Calculated properties

InMgAgF6 (P4_2nm) was studied in r2SCAN, where its energy of formation equals -2.75 eV/atom.